DFT results

At the r2SCAN+SOC level, a neutral Ir-on-Ge antisite (site 1 of 2) in SrLaIr4Ge4 in P4/mmm (30-atom cell, from the pure elements) (remark: doubtful: it includes the strain energy of another functional's geometry) shows an energy of formation of 1.04 eV.
According to r2SCAN meta-GGA, neutral silver on the indium site in In$_{2}$Ag$_{3}$Au$_{8}$ in Cmmm, no. 65 (supercell size: 26 atoms, reference: pure elements) has an energy of formation of 0.69 eV.
According to AM05, neutral aluminum on the iridium site (11-fold site) in Al$_{4}$Ir$_{3}$ in R$\bar{3}$m, no. 166 (supercell of 28 atoms, under aluminum-rich conditions) (remark: doubtful: it includes the strain energy of another functional's geometry) has an energy of formation of -0.93 eV.
At the HSE06 hybrid DFT level, a neutral missing carbon atom (next to 1 Nb, 3 Ta and 2 V) in NbTa$_{2}$VC$_{4}$ in I$\bar{4}$m2, no. 119 (supercell size: 32 atoms, reference: pure elements) (remark: doubtful: it includes the strain energy of another functional's geometry) shows an energy of formation of 0.04 eV.
At the rev-vdW-DF2 level, neutral hafnium on the rhodium site in AuRhHf$_{4}$ in P4/mmm, no. 123 (supercell size: 24 atoms, reference: pure elements) (remark: doubtful: it includes the strain energy of another functional's geometry) shows an energy of formation of 3.52 eV.
At the r2SCAN+rVV10 level, a neutral missing gallium atom (site 3 of 3) in Ga$_{4}$N$_{3}$P in Pmn2$_{1}$, no. 31 (supercell size: 32 atoms, reference: pure elements) (remark: doubtful: it includes the strain energy of another functional's geometry) shows an energy of formation of 5.98 eV.
At the N12 level, a neutral interstitial boron atom in Pd$_{4}$MgBa$_{2}$Sb$_{3}$ in P$\bar{4}$m2, no. 115 (supercell size: 30 atoms, reference: pure elements) (remark: doubtful: it includes the strain energy of another functional's geometry) shows an energy of formation of 2.28 eV.
At the MS-PBEl level, a neutral Cr vacancy in LuCr4Al8 in I4/mmm (26-atom cell, from the pure elements) (remark: doubtful: it includes the strain energy of another functional's geometry) shows an energy of formation of 0.54 eV.
According to r2SCAN+rVV10, neutral aluminum on the nickel site (site 2 of 3) in Al$_{6}$Ni$_{3}$Co$_{2}$Rh in Amm2, no. 38 (supercell size: 24 atoms, reference: pure elements) (remark: doubtful: the cells may be in different spin or electronic states, so their differences needn't come from the stated change) has an energy of formation of 1.58 eV.
According to GGA-PBEsol, a neutral Ge vacancy (site 4 of 14) in Ge7Si in Pm (32-atom cell, Si-rich) (remark: doubtful) has an energy of formation of 2.12 eV.
According to GGA-PBEsol, a neutral H interstitial in InAl3P4 in Pm (32-atom cell, from the pure elements) has an energy of formation of 1.45 eV.
At the r2SCAN meta-GGA level, a neutral missing copper atom in CuRbC$_{2}$ in P4$_{2}$/mmc, no. 131 (supercell size: 32 atoms, reference: pure elements) shows an energy of formation of 3.56 eV.
At the r2SCAN+D3(BJ)-ATM level, a neutral In vacancy in Cu7In in Fm-3m (32-atom cell, In-rich) (remark: doubtful) shows an energy of formation of 1.13 eV.
According to GGA-PBEsol, a neutral missing nitrogen atom (site 2 of 3) in NbHf$_{6}$C$_{4}$N$_{3}$ in Cm, no. 8 (supercell size: 42 atoms, reference: pure elements) (remark: doubtful) has an energy of formation of 2.52 eV.
According to r2SCAN meta-GGA, a neutral missing vanadium atom (next to 4 Pd and 10 V) in PdV$_{7}$ in I4/mmm, no. 139 (supercell of 32 atoms, under vanadium-rich conditions) has an energy of formation of 2.38 eV.
According to PET-OMat-S (machine-learned potential), a neutral missing bismuth atom in BiCaBaBr in R$\bar{3}$m, no. 166 (supercell size: 32 atoms, reference: pure elements) has an energy of formation of 3.24 eV.